CoNi5Zn6 intermetallic [Cmmm, #65], (010)-oriented surface, 17.4 Å film by PET-OMat-S (machine-learned potential) -> surface energy 1.5 J/m2
TiPdNiSn intermetallic [F-43m, #216], (110)-oriented surface, 4.4 Å film by PET-OMat-S (machine-learned potential) -> surface energy 1.1 J/m2
titanium ruthenium oxide TiRuO3 [P21/m, #11], (010)-oriented surface, 11.0 Å film by PBEsol -> surface energy 1.5 J/m2
Ni3Fe intermetallic [R-3m, #166], (11-20)-oriented surface, 4.9 Å film by r2SCAN -> surface energy 2.5 J/m2